{"formula": "ordered CdTe0.75Se0.25", "sg": "Pmm2", "case": "holes", "xc": "HSE06 + spin-orbit coupling", "largest ratio of power factor to scattering time at 300 K with a thermopower of at least 100 μV/K in magnitude [×10¹⁰ W/(m K² s)]": 5.9}
{"formula": "Cs2NaMnF6", "sg": "I4/mmm", "xc": "r²SCAN+U and HSE06", "highest polar longitudinal optical phonon frequency [cm^-1]": 579}